According to PBE, the LuRuB4(010) surface (Pbam, orthorhombic) (film thickness 5.7 Å) has a work function φ of 4.40 eV.
At the PBEsol level, Fe3Cu (Pm-3m, cubic) shows a net magnetic moment μ of 1.51 Bohr magnetons per atom.